DFT results

CrMoPt4 (P4/mmm, No. 123) was studied in HSE06, where its density of states within about 0.4 eV of the Fermi energy equals 0.612 states/eV per atom.
Pd9Mg2Cd (P-3m1) was studied in PBEsol, where its minimum optical phonon frequency ω_min at the Γ point (imaginary modes negative) equals 77.66 cm-1.
Within AM05, Rb4IBr3F4 (Amm2, No. 38) is found to have a conduction-band effective mass of 1.08 m₀.
RbCdTlCl6 (P312) was studied in r2SCAN, where its E_f equals -1.4 eV/atom.
Within PET-OMat-S (machine-learned potential), In3Ga2AlAs6 (P-4m2, No. 115) is found to have a minimum optical phonon frequency ω_min at the Γ point (imaginary modes negative) of 41.19 cm-1, a lattice thermal conductivity (κxx + κyy + κzz)/3 at 300 K of 14.29 W/m·K, a κL perpendicular to c at 300 K of 16.07 W/m·K, a c-axis component of the lattice thermal conductivity tensor at 300 K of 10.73 W/m·K and an orientation-averaged phonon thermal conductivity at 300 K for isotopically pure material of 14.34 W/m·K.
Bi2O2S (P-3m1, No. 164) (+1% biaxial strain parallel to (0001)) was studied in AM05, where its energy relative to the unstrained structure equals 1.558 meV per atom and its average in-plane normal stress (+ tensile, − compressive) equals 1.442 GPa.
Within r2SCAN, Mg2AgZn2Hg (C2/m, No. 12) (+2.25% biaxial strain in (001), no Poisson relaxation) is found to have a calculated Eg of 0.0 eV.
In2AlGaSe4 (I-42m, No. 121) was studied in PBEsol, where its E_f equals -0.6 eV/atom.
Cd2Zn3S2Se3 (R3m, No. 160) (+2% biaxial strain parallel to (11-20)) was studied in DSH, where its calculated smallest direct gap equals 1.759 eV.
Within PBEsol, RbCdYBr6 (P312, No. 149) is found to have a static dielectric constant κ of 7.
TiV2MoSe6 (R3, No. 146) was studied in r2SCAN (remark: doubtful), where its volume equals 20 Å³ per atom.
Within HSE12s, In2Ga2N3As (Pm, No. 6) is found to have a density of states within about 0.4 eV of the Fermi energy of 0.074 states/eV per atom.
Within PBEsol, PbO2 (Pnnm) (at 4.5 GPa) is found to have a maximum first-shell Pb–neighbour separation r_max of 2.169 Å and a volume change of -3.998 %.
Within HSE06, Ni2In3 (P-3m1, No. 164) (uniaxial strain ∥ [11-20]: +1.6%) is found to have a calculated Eg of 0.0 eV.
MgCd2Be2Te5 (I-4m2, No. 119) was studied in HSE06, where its calculated Eg equals 2.5 eV.
VMoC (P31m) was studied in PET-OMat-S (machine-learned potential), where its minimum optical phonon frequency ω_min at the Γ point (imaginary modes negative) equals 155.6 cm-1.